Computed values

Calculations on Mo(CH2CHCH2)Cp(CO)2 adsorbed on Mo(321) precovered with 10.8 O per nm² (surface cell area 1.67 nm²) with rev-vdW-DF2 (remark: an adsorbed state may be short-lived; it may split as it lands) yield a net Bader charge on the adsorbate of 0.09 e, a work function change on adsorption of -0.54 eV and a highest harmonic wavenumber of the adsorbate of 3160 cm-1.

Calculations on Ir(CH2CHCH2)(CO)3 adsorbed on Ir(111) precovered with 5.6 CO per nm² (1.61 nm² cell) with rev-vdW-DF2 (remark: a bond is so stretched that an adsorbate may be little more than its pieces; a ligand is bound by another atom than usual; an adsorbed state may be short-lived) yield a net Bader charge on the adsorbate of -0.35 e, a work function change on adsorption of -0.46 eV and a highest harmonic wavenumber of the adsorbate of 3145 cm-1.

With rev-vdW-DF2, we obtain for adsorbed CH3OH on Ru(0001) bearing 1.3 preadsorbed 1,1,1,5,5,5-hexafluoroacetylacetonate (hfac) groups per nm² (1.59 nm² cell, hfac: hexafluoroacetylacetonate) a net Bader charge on the adsorbate of 0.10 e, a work function change on adsorption of -0.32 eV and a highest harmonic wavenumber of the adsorbate of 3239 cm-1.